First-principles data

formula; system; method; remark; result
reaction Ni(iPr-dad)2* + O* → Ni(CH3CH(CH3)NCHCHNC(CH3)CH3)(iPr-dad)* + OH* on Ni(111); iPr-dad: 1,4-diisopropyl-1,4-diazabutadiene; harmonic transition-state theory on r2SCAN+rVV10//rev-vdW-DF2; "the same calculation in rev-vdW-DF2 missed its lab check on barriers; its magnetic state may differ from rev-vdW-DF2's; close to its periodic image, so may depend on the cell's size"; common logarithm of the rate constant of the back reaction in s⁻¹ per site, at 300 °C and unit coverages -5.1
reaction Ir(C2H4)(Cp)* → Ir(C2H4)* + (Cp)* on Ir(111); -; harmonic transition-state theory on rev-vdW-DF2; this method missed its lab check on barriers; common logarithm of the rate constant of the back reaction in s⁻¹ per site, at 300 °C and unit coverages 6.3
Mo3Si(110) surface reaction SiH4* → SiH3* + H* (Si-terminated slab, 17.7 at./nm² of preadsorbed Si); 1.35 nm² surface supercell; harmonic transition-state theory on r2SCAN+rVV10//rev-vdW-DF2; "the same calculation in rev-vdW-DF2 missed its lab check on clean surfaces' barriers; the surface itself rearranges; the layer rearranges into a lower form than its reference; the saddle has no imaginary mode on a rigid slab; the search may have missed a lower arrangement of the layer"; common logarithm of the rate constant of the back reaction in s⁻¹ per site, at 300 °C and unit coverages -1.6
reaction Al(N(CH3)2)I2* → Al(N(CH3)2)I* + I* on Al-terminated D023-ZrAl3(110); -; harmonic transition-state theory on RPBE//rev-vdW-DF2; no saddle was found on the path; "common logarithm of the rate constant of the back reaction in s⁻¹ per site, at 300 °C and unit coverages 9.1; log10 of the reactive sticking coefficient at 300 °C 0.0"
HCOOH* → CHOH* + O* on Ru(0001) precovered with 1.3 dmpd nm⁻²; 1.59 nm² cell, dmpd: 2,4-dimethylpentadienyl; harmonic transition-state theory on rev-vdW-DF2; "this method missed its lab check on clean surfaces' barriers; an adsorbed state may be short-lived"; common logarithm of the rate constant of the back reaction in s⁻¹ per site, at 300 °C and unit coverages 3.5
*SiH3N(CH3)2 → *SiH2N(CH3)2 + *H on the Co/Si-terminated CoSi2(110) facet; -; harmonic transition-state theory on r2SCAN+rVV10//rev-vdW-DF2; "the same calculation in rev-vdW-DF2 missed its lab check on barriers; it probably has a faster way to split; DFT didn't follow the whole path"; "common logarithm of the rate constant of the back reaction in s⁻¹ per site, at 300 °C and unit coverages 2.6; log10 of the reactive sticking coefficient at 300 °C 0.0"
the reaction SiCl2I* → SiClI* + Cl* on Si-terminated C49-TiSi2(021) (axes a < c < b); -; harmonic transition-state theory on r2SCAN+rVV10//rev-vdW-DF2; "the same calculation in rev-vdW-DF2 missed its lab check on barriers; the surface itself rearranges; further bonds break past the saddle"; common logarithm of the rate constant of the back reaction in s⁻¹ per site, at 300 °C and unit coverages 6.1
surface reaction Al(CH3)3I(ads) + MoO2I(ads) → Al(CH3)2I(ads) + MoO2(CH3)I(ads) on Mo(111); -; harmonic transition-state theory on optB88-vdW//rev-vdW-DF2; "the same calculation in rev-vdW-DF2 missed its lab check on barriers; the path may rise further; only an estimate, as no saddle converged"; common logarithm of the rate constant of the back reaction in s⁻¹ per site, at 300 °C and unit coverages -5.4